Computed values

Q: What does PBEsol give for NiFe (Cmmm)?
A: The calculated band gap is 0.0 eV.

Task: estimate the MS2 result for SnGe<sub>4</sub>C (I-4m2) (+1.5% biaxial strain in (001), no Poisson relaxation).
Answer: calculated band gap 0.0 eV

Q: What does HSE06 give for γ-Ge3N4 (Fd-3m)?
A: The calculated band gap is 3.4 eV.

Task: estimate the r2SCAN+SOC result for Mg<sub>2</sub>Y<sub>2</sub>ZnAu<sub>3</sub> (I4mm).
Answer: calculated band gap 0.0 eV